Cu$_3$Co (#221) was studied in TPSS (remark: doubtful: it includes the strain energy of another functional's geometry), where its mixing enthalpy (reference states: Cu and Co, both in space group Fm$\bar{3}$m) equals 169.1 meV per atom.